[r2SCAN+rVV10] Si(111), with one OH on each top Si atom, 1.15 nm² supercell: highest occupied state of the slab's upper half relative to the vacuum level = -4.36 eV, CBM of the slab's upper half vs. vacuum = -3.26 eV
[HSE06//r2SCAN+rVV10] 4H-SiC(000-1) with a full H monolayer on the surface C atoms, after 6.1 nm⁻² of the H have been replaced by F, 0.98 nm² supercell (remark: a rebuilt layer, which a real surface needn't reach; on the hexagonally stacked one of this polytype's two terraces; r2SCAN+rVV10 missed its lab check on level shifts): highest occupied state of the slab's upper half relative to the vacuum level = -6.30 eV, CBM of the slab's upper half vs. vacuum = -3.41 eV